{"formula": "Cu (111), bare", "case": "inhibitor layer of benzotriazole (bound by benzotriazole → C6H4N3* + ½ H2), supercell area of 1.48 nm²", "xc": "rev-vdW-DF2//r2SCAN+rVV10", "remark": "r2SCAN+rVV10 missed its lab check on layers' densities and losses", "ΔE per molecule added, θ = 0 → 0.7 nm⁻² [eV]": -0.71, "ΔE per molecule added, θ = 0.7 → 1.3 nm⁻² [eV]": -0.90, "ΔE per molecule added, θ = 1.3 → 2 nm⁻² [eV]": -0.98, "ΔE per molecule added, θ = 2 → 2.7 nm⁻² [eV]": -0.92, "ΔE per molecule added, θ = 2.7 → 3.4 nm⁻² [eV]": -1.03, "ΔE per molecule added, θ = 3.4 → 4 nm⁻² [eV]": -1.15}
{"formula": "OH-terminated amorphous Al2O3 (7.2 OH nm⁻²)", "case": "inhibitor layer of butylphosphonic acid (bound by BuPO3H2 + OH* → PC4H10O3* + H2O), supercell area of 1.11 nm²", "xc": "HSE06-D3(BJ)//r2SCAN+rVV10", "remark": "r2SCAN+rVV10 missed its lab check on layers' densities and losses; one patch of a glass that a learned potential made; the slab has a lower form", "ΔE per molecule added, θ = 5.4 → 6.3 nm⁻² [eV]": 3.95}
{"formula": "OH-terminated amorphous HfO2 (6.7 OH nm⁻²)", "case": "inhibitor layer of hexamethyldisilazane (bound by SiMe3(NHSiMe3) + H* → SiC3H9* + SiC3H11N), supercell area of 1.19 nm²", "xc": "r2SCAN+rVV10", "remark": "this method missed its lab check on layers' densities and losses; one patch of a glass that a learned potential made; this layer may not form", "ΔE per molecule added, θ = 0 → 0.8 nm⁻² [eV]": -0.84, "ΔE per molecule added, θ = 0.8 → 1.7 nm⁻² [eV]": -0.86, "ΔE per molecule added, θ = 1.7 → 2.5 nm⁻² [eV]": -0.55, "ΔE per molecule added, θ = 2.5 → 3.3 nm⁻² [eV]": -0.28}